Simulation summary

PET-MAD (a learned potential, unrelaxed) gives gallium replacing silicon at site 2, surrounded by 2 Ti, 3 Ge and 2 Si, in an amorphous Ti0.50(Si,Ge)0.50 film contacting Si0.5Ge0.5 (sample 1) an energy change on segregation from the bulk of -0.135 eV.
PET-MAD (a learned potential, unrelaxed) predicts that interstitial selenium occupying a film void with 2 Ti, 5 Ge and 1 Si neighbours (site 1) in wide model 9 of the amorphous Ti0.50(Si,Ge)0.50-on-Si0.5Ge0.5 contact has an energy change on segregation from the bulk of 1.80 eV.
PET-MAD (a learned potential, unrelaxed) gives S for Si in plane 1 (site 3, with 1 Hf and 4 Si as neighbours) at a contact of amorphous Hf0.50Si0.50 on Si, sample 4 an energy change on segregation from the bulk of -0.85 eV.
r2SCAN (VASP, relaxed) gives the Al impurity occupying Si site 5 in the amorphous Ti0.50Si0.50 contact film on Si (sample 9, neighbouring atoms: 7 Ti and 1 Si) an energy change on segregation from the bulk of -0.508 eV, a change in electron Schottky barrier height of 0.0113 eV and a dopant-induced volume change of 2.45 Å³.
r2SCAN (VASP, relaxed) predicts that the P dopant occupying void site 3, surrounded by 4 Ti and 4 Si atoms, in the film of amorphous-Ti0.50Si0.50-on-Si contact sample 17 has an energy change on segregation from the bulk of -0.717 eV, a change in electron Schottky barrier height of 0.0114 eV and a dopant-induced volume change of 11.6 Å³.
r2SCAN (VASP, relaxed) gives Ge-site S at the junction of amorphous Ti0.50Ge0.50 with Ge (sample no. 2, layer 2, site no. 4, local environment: 1 Ti, 4 Ge) an energy change on segregation from the bulk of -1.56 eV, a change in electron Schottky barrier height of -0.298 eV and a dopant-induced volume change of -1.70 Å³.
HSE06 + spin-orbit coupling (our DFT code) gives Se for Si in plane 2 (site 1, with 4 Si as neighbours) at a contact of amorphous Co0.50Si0.50 on Si, sample 2 an energy change on segregation from the bulk of -1.70 eV and a change in electron Schottky barrier height of -0.773 eV.
r2SCAN (VASP, relaxed) gives substitutional Se on Si site 5, coordinated by 6 Ti and 2 Si, on the film side of the interface between Si and amorphous Ti0.50Si0.50 (wide sample 4) an energy change on segregation from the bulk of -1.96 eV, a change in electron Schottky barrier height of 0.0195 eV and a dopant-induced volume change of 4.41 Å³.
r2SCAN (VASP, relaxed) predicts that wide sample 3 of the Si0.5Ge0.5/amorphous Ti0.50(Si,Ge)0.50 interface with Sb in place of Si at site 1 of layer 5 (surrounded by 3 Ge and 1 Si) has an energy change on segregation from the bulk of -0.676 eV, a change in electron Schottky barrier height of -0.394 eV and a dopant-induced volume change of 8.63 Å³.
r2SCAN (our DFT code, on VASP's structure) gives B for Si in the film (site 2, with 4 Ti and 4 Si as neighbours) at a contact of amorphous Ti0.50Si0.50 on Si, sample 3 an energy change on segregation from the bulk of -0.218 eV and a change in electron Schottky barrier height of 0.0593 eV.
r2SCAN (VASP, relaxed, spin orbit: False) gives the Sb dopant occupying void site 1, surrounded by 3 Ti and 5 Si atoms, in the film of amorphous-Ti0.50Si0.50-on-Si contact sample 11 an energy change on segregation from the bulk of -0.477 eV, a change in electron Schottky barrier height of -0.0456 eV and a dopant-induced volume change of 19.3 Å³.
HSE06 (our DFT code, unrelaxed) gives gallium replacing silicon at site 2 (surrounded by 2 Ge and 2 Si) in atomic layer 2 of sample 1 of an amorphous Ni0.50(Si,Ge)0.50 contact on Si0.5Ge0.5 an energy change on segregation from the bulk of -0.325 eV and a change in electron Schottky barrier height of 0.454 eV.
r2SCAN (VASP, relaxed) gives Si-site B at the junction of amorphous Ni0.50Si0.50 with Si (sample no. 4, layer 1, site no. 4, local environment: 2 Ni, 2 Si) an energy change on segregation from the bulk of 0.497 eV, a change in electron Schottky barrier height of 0.128 eV and a dopant-induced volume change of -10.5 Å³.
HSE06 + spin-orbit coupling predicts that substitutional B on Ge site 3 of plane 3, with 2 Ge and 2 Si nearest neighbors, in sample 1 of an amorphous Ti0.50(Si,Ge)0.50 contact to Si0.5Ge0.5 has an energy change on segregation from the bulk of -0.584 eV and a change in electron Schottky barrier height of 0.658 eV.
PET-MAD (a learned potential, unrelaxed) predicts that the S-doped Si0.5Ge0.5/a-Ti0.50(Si,Ge)0.50 junction (wide sample 5, dopant on Si site 4 in layer 5, 4 neighboring Si) has an energy change on segregation from the bulk of -0.13 eV.
PET-MAD (a learned potential, unrelaxed) gives substitutional Al on Ge site 3 of plane 4, with 3 Ge and 1 Si nearest neighbors, in sample 3 of an amorphous Ti0.50(Si,Ge)0.50 contact to Si0.5Ge0.5 an energy change on segregation from the bulk of 0.153 eV.